Computed values

crystal & theory & remark & result \\
\hline
ZrNi$_{3}$ contact on AlGaSb$_{2}$(001) & r2SCAN with HSE06 band edges & this method failed its lab check & E$_{c}$ − E$_{F}$ at the interface 0.36 eV; E$_{F}$ − E$_{v}$ at the interface 0.49 eV \\
TiCr$_{2}$ contact on InGaP$_{2}$(110) & r2SCAN with HSE06 band edges & this method failed its lab check & E$_{c}$ − E$_{F}$ at the interface 0.96 eV; E$_{F}$ − E$_{v}$ at the interface 0.78 eV \\
a-Ti$_{0.9}$Sr$_{0.1}$O$_{1.9}$/gallium nitride & r2SCAN with hybrid band edges & a learned potential made the glass; this method failed a lab check: barrier for electrons & conduction band offset (CBO, Ti$_{0.9}$Sr$_{0.1}$O$_{1.9}$ minus GaN) 0.628 eV \\
copper(111) on top of magnesium fluoride (100) (rutile type) & r2SCAN+rVV10 with HSE06 band edges & - & E$_{c}$ − E$_{F}$ at the interface 2.75 eV \\